DFT results

| formula | symmetry | system | method | result |
|---|---|---|---|---|
| YMn3Al4O12 | Im-3 | - | r²SCAN+U | 4d-projected electron count per Y site in the occupied bands 1.1; occupied Y 4d band centre relative to the VBM -2.88 eV; 3d-projected electron count per Mn site in the occupied bands 4.9; occupied Mn 3d band centre relative to the VBM -3.07 eV; 3p-projected electron count per Al site in the occupied bands 0.7; occupied Al 3p band centre relative to the VBM -4.21 eV |
| hexagonal La8S | P-62m | - | r2SCAN | calculated electronic band gap 0.0 eV |
| orthorhombic Nb12Al3Sn | Pmmm | Mössbauer hyperfine parameters of 119Sn | r2SCAN | isomer shift at Sn nuclei (CaSnO3 or SnO2 standard) 1.43 mm/s; QS(Sn) -0.17 mm/s; Vzz(Sn) 1.83 ×10²¹ V/m²; (Vxx − Vyy)/Vzz at the Sn site 0.86 |
| triclinic BaZnSn2F8 | P-1 | - | r²SCAN+rVV10 | Vzz(Ba) 7.77 ×10²¹ V/m²; (Vxx − Vyy)/Vzz at the Ba site 0.81; Ba quadrupolar coupling magnitude 44.4 MHz; highest-frequency Ba NQR line 24.5 MHz; Vzz(Zn) 11.3 ×10²¹ V/m²; (Vxx − Vyy)/Vzz at the Zn site 0.33 |